First-principles data

| compound | space group | method | result |
|---|---|---|---|
| InSn2Te2I | Cmcm | r²SCAN+rVV10 | calculated density 6.15 g/cm^3; formation energy with respect to competing phases 41 meV per atom; cohesive energy (E_coh) 3.00 eV/atom |
| Rb2PtP2 | Cmcm | r²SCAN+rVV10 | calculated density 5.05 g/cm^3; formation energy with respect to competing phases -4 meV per atom; cohesive energy (E_coh) 3.61 eV/atom |
| Ga15TlAs16 | I-43m | DFT (r2SCAN) | calculated density 5.49 g/cm^3; formation energy with respect to competing phases 12 meV per atom; cohesive energy (E_coh) 3.25 eV/atom |
| AuIn3As2Te2 | P-4m2 | DFT (r2SCAN) | calculated density 6.36 g/cm^3; formation energy with respect to competing phases 28 meV per atom; cohesive energy (E_coh) 2.95 eV/atom; N(E_F) 0.01 per eV per atom |
| PdCO3 | Pnma | r²SCAN+rVV10 | calculated density 4.70 g/cm^3; formation energy with respect to competing phases 120 meV per atom; cohesive energy (E_coh) 5.10 eV/atom |
| Bi2Ta5Te2 | P4/mmm | r²SCAN+rVV10 | calculated density 12.14 g/cm^3; formation energy with respect to competing phases 22 meV per atom; cohesive energy (E_coh) 5.91 eV/atom; N(E_F) 0.50 per eV per atom |
| Ta5Re2Se2 | I4/mmm | rev-vdW-DF2 | calculated density 14.70 g/cm^3; formation energy with respect to competing phases 112 meV per atom; N(E_F) 0.75 per eV per atom |
| Ba6Cm2Mo3O18 | R-3 | r²SCAN+U | calculated density 7.14 g/cm^3; formation energy with respect to competing phases 9 meV per atom |